First-principles data

* La5NS4 (R-3m), (100) surface, 13.6 Å film: DFT (r2SCAN) work function 3.46 eV